melilite-type CuBa2Ge2O7, (1 0 0) facet, d_slab = 8.5 Å / SOGGA (remark: doubtful: it includes the strain energy of another functional's geometry) / surface formation energy: 1.38 J/m2
InCaN [P4/nmm], (1 1 0) facet, d_slab = 10.2 Å / PET-OMat-S (machine-learned potential) / surface formation energy: 0.38 J/m2
FeNb8 [Fmmm], (0 0 1) facet, d_slab = 6.8 Å / HSE06 (remark: doubtful: it includes the strain energy of another functional's geometry) / surface formation energy: 2.10 J/m2
Pb3SnS4 [P21/m], (010) surface, 10.3 Å film / PBEsol / surface formation energy: 0.44 J/m2
InZnLa2 [P4/mmm], (1 1 0) facet, d_slab = 13.3 Å / rev-vdW-DF2 (remark: doubtful: it includes the strain energy of another functional's geometry) / surface formation energy: 0.94 J/m2
Hg2MgTe3 [Imm2], (1 0 0) facet, d_slab = 9.2 Å / r2SCAN / surface formation energy: 0.21 J/m2
RhNi3Si2 [Pmc21], (010) surface, 20.7 Å film / r2SCAN+rVV10 / surface formation energy: 2.60 J/m2
WTiB2 [Pmc2_1], (0 1 0) facet, d_slab = 13.4 Å / BLYP (remark: doubtful: it includes the strain energy of another functional's geometry) / surface formation energy: 3.03 J/m2
Be2LiNaP2 [P-3m1], (11-20) facet, d_slab = 7.3 Å / HSEsol (remark: doubtful: it includes the strain energy of another functional's geometry) / surface formation energy: 0.81 J/m2
AlCoLa [P2_1/c], (1 0 0) facet, d_slab = 9.4 Å / r2SCAN+rVV10 / surface formation energy: 1.12 J/m2
Ga4Ca [I4/mmm], (1 0 0) facet, d_slab = 13.0 Å / PET-MAD-S 1.6 (machine-learned potential) / surface formation energy: 0.75 J/m2
VNi2P3 [Pmc2_1], (1 1 0) facet, d_slab = 9.0 Å / r2SCAN-L (remark: doubtful: it includes the strain energy of another functional's geometry) / surface formation energy: 1.00 J/m2
Ni3Co2 [I4/mmm], (1 1 0) facet, d_slab = 5.2 Å / HSE06 (remark: doubtful: it includes the strain energy of another functional's geometry) / surface formation energy: 1.55 J/m2
AlCu2Ba [Pmmn], (0 1 0) facet, d_slab = 13.9 Å / vdW-DF2 / surface formation energy: 0.79 J/m2
ZrLaAs [P4/nmm], (0 0 1) facet, d_slab = 8.2 Å / PET-MAD-S 1.6 (machine-learned potential) / surface formation energy: 0.69 J/m2
CsClF [I4/mmm], (1 1 0) facet, d_slab = 9.0 Å / PET-MAD-S 1.6+D3(BJ) (machine-learned potential) / surface formation energy: 0.19 J/m2
LiGaO2 [I-42d], (110) surface, 7.9 Å film / HSE06 / surface formation energy: 1.34 J/m2
ZnRh3La2 [P6_3/mmc], (10-10) facet, d_slab = 14.5 Å / HSE06 (remark: doubtful: it includes the strain energy of another functional's geometry) / surface formation energy: 1.29 J/m2
Ba2PtPd [P21/m], (100) surface, 17.1 Å film / MACE-MPA-0 (machine-learned potential) / surface formation energy: 0.48 J/m2
CdCo2F6 [P-31m], (10-10) surface, 17.9 Å film / MACE-MPA-0 (machine-learned potential) / surface formation energy: 0.62 J/m2
Ru2Si [Pnma], (0 1 0) facet, d_slab = 8.0 Å / r2SCAN+D3(BJ) / surface formation energy: 2.83 J/m2
TiTaNbIr [F-43m], (110) surface, 13.4 Å film / r2SCAN+SOC (remark: doubtful: it includes the strain energy of another functional's geometry) / surface formation energy: 2.52 J/m2
Al4GaPSb4 [Imm2], (1 0 0) facet, d_slab = 6.4 Å / r2SCAN / surface formation energy: 0.68 J/m2
In2Hf6S [Fm-3m], (1 1 1) facet, d_slab = 15.8 Å / r2SCAN / surface formation energy: 2.04 J/m2